SrInP (#156) was studied in r2SCAN, where its hole mass (harmonic mean over directions) equals 0.228 m_e.
Within r2SCAN+D3(BJ)-ATM, Mg₃HfZr₂Ir₃Al₃ (#44) (remark: doubtful) is found to have a hole mass (harmonic mean over directions) of 0.608 m_e.
Within SCAN, BaYNO (#123) is found to have a hole mass (harmonic mean over directions) of 0.244 m_e.
InGaAl2Sb4 (P-4m2) was studied in PBEsol, where its hole mass (harmonic mean over directions) equals 0.087 m_e, its shear modulus (Hill average) equals 27.14 GPa, its Young's modulus (Hill average) equals 69.13 GPa, its elastic constant C11 equals 92.57 GPa and its elastic constant C12 equals 22.25 GPa.